First-principles data

crystal & symmetry & case & functional & result \\
\hline
trigonal Nb$_{2}$N & P$\bar{3}$1m, #162 & sodium hopping between interstitial positions & r2SCAN meta-GGA & Bader charge of Na (in the lowest state) 0.66 e; magnetic moment of Na (in the lowest state) 0 μB; relaxation volume (in the lowest state) 11.8 Å³; shortest Na-Nb distance (in the lowest state) 2.31 Å; shortest Na-N distance (in the lowest state) 2.46 Å \\
cuprite (Cu$_{2}$O) & - & sodium-sodium pair (Na$_{Cu}$–Na$_{Cu}$), charge 0, atom: Na with 4 O at 2.19 to 2.44 Å, part of the defect & r2SCAN meta-GGA & Bader charge of Na (ground state) 0.85 e \\
orthorhombic ZrSi$_{2}$ & Cmcm, #63 & silicon-site sodium, the lowest of the inequivalent sites & r2SCAN meta-GGA & Bader charge of Na 0.72 e; magnetic moment of Na 0 μB; relaxation volume 8.0 Å³; shortest Na-Si distance 2.72 Å; shortest Na-Zr distance 2.94 Å \\